Crystal  Space group  System  Method  Remark  Result
Rb2CdO2  Ibam  cell parameters taken from Rb2ZnO2  r²SCAN  -  mean distance to the closest neighbouring atom 2.401 angstrom; Cd-site bond length averaged over the 4 nearest neighbours 2.197 angstrom
TiIrRhSn  I-4m2  -  PBEsol  doubtful: the average over energy may be far from the value at the Fermi level itself, and can even change the other way  average DOS within approximately ±0.2 eV of the Fermi level 0.450 states/eV per atom; ⟨v_F⟩ 2.501 10⁵ m/s
K2CdZnP2  P-6m2  -  LDA  -  calculated smallest valence-to-conduction band gap at the same k-point 0.280 eV
PbSi6C  P-42m  -  LDA  -  average DOS within approximately ±0.2 eV of the Fermi level 0.157 states/eV per atom